DFT results

Crystal & Symmetry & System & Theory & Remark & Defect formation energy [eV] \\
\hline
TiV₂Ir & P4₂/mmc & neutral vanadium antisite on the iridium site, 32-atom cell, from the pure elements & PET-OMAD-S (machine-learned potential) & - & 2.21 \\
Ge2Si3 & Cm & neutral Ge vacancy (site 3 of 4), 30-atom cell, Ge-rich & AM05 & doubtful: it includes the strain energy of another functional's geometry & 3.35 \\
Sr₆RhGa₂ & P31m & neutral missing strontium atom (v_Sr) (11-fold site), 27-atom cell, from the pure elements & GGA-PBEsol & - & 1.10 \\
Ca₉Sn₃O₂ & P3̄m1 & neutral missing tin atom (v_Sn) (site 2 of 2), 28-atom cell, from the pure elements & LDA & doubtful: it includes the strain energy of another functional's geometry & 4.06 \\